Calculated properties

[MPB, on r²SCAN with the gap of HSE06] tetragonal NaGaTe2 in I-42d: minimum waveguide pitch (two guides, λ = 1550 nm) = 1567 nm
[r²SCAN, from the optical spectrum] tetragonal Ta3Si2 in P4/mbm: Drude plasma energy ħω_p = 4.26 eV
[r²SCAN with the gap of HSE06, with independent particles] orthorhombic Ba3WN4 in Pbca: largest principal refractive index at 532 nm = 2.48
[r2SCAN] tetragonal Tb5Tl3 in I4/mcm (remark: 4f moments left out): largest site-resolved magnetic moment = 0.12 μ_B, magnetization = 0.06 T, magnitude of the spin polarisation of the Fermi-level density of states = 56 %, energetic preference for ferromagnetism over the lowest-lying alternative ordering = 7 meV per magnetic atom
[r2SCAN] orthorhombic Zn2TaN3 in Cmc2_1, temperature: 900, carriers: electrons, doping: 19: longitudinal modulus M passed to AMSET = 237 GPa
[r2SCAN] Ca6VO8 in Fm-3m: E_form = -3.1 eV/atom
[a learned potential, quasi-harmonic to first order, on a structure that the potential relaxed and DFT didn't] olivine-type LiScSiO4: α_c (300 K, MLIP) = 11.6 ×10⁻⁶ K⁻¹
[Meep, on r²SCAN] HfCuGeAs in P4/nmm: polarization extinction ratio (PER) of the wire grid at 365 nm = 37.1 dB, WGP transmittance at 365 nm = 63 %
[r2SCAN] tetragonal MnCo5Ga2 in I4/mmm: intermediate principal plasma energy normalized to the largest = 0.96, flat-surface solar absorptance = 40 %, luminous transmittance in daylight (10 nm film) = 26 %, plasmonic quality factor −ε_1/ε_2 at 633 nm = 0.14, reflectance R at λ = 633 nm = 56 %, polarization-dependent reflectance difference (633 nm) = 6 points
[r2SCAN] monoclinic Cu2CdSiTeSe3 in Cm: rigidity modulus = 25 GPa, Young's modulus (Y) = 67 GPa
[strained cells' stresses (r²SCAN)] monoclinic Ba2ZnSi2O7 in C2/c: longitudinal modulus M passed to AMSET = 133 GPa
[r²SCAN, for the best-conducting or the mean polarisation] Ta7Fe6 in R-3m (remark: above a zero of ε1 at 0.21 eV that is too damped to count): lowest plasmon excitation energy (polarization-averaged or polarized along the best-conducting direction) = 21.23 eV
[HSE06] rhombohedral KTmS2 in R-3m (remark: 4f levels left out): calculated bandgap = 3.3 eV
[HSE06+D3] rock salt CaS in Fm-3m: calculated E_g (direct) = 4.23 eV, ρ = 2.72 g cm⁻³, decomposition energy (negative if stable) = -397 meV atom⁻¹; vs expt.: smallest direct gap = 5.34 eV (NaCl type, single crystal, 2 K, direct gap at X point), density = 2.56 g/cm³ (oldhamite)
[r2SCAN] orthorhombic Zr2Ni3P3 in Pnma: V/N = 14 Å³ per atom
[r2SCAN] tetragonal TiWN2(100) surface in P4/mmm (remark: perhaps lowered by a distortion): surface energy per unit area = 1.4 J m-2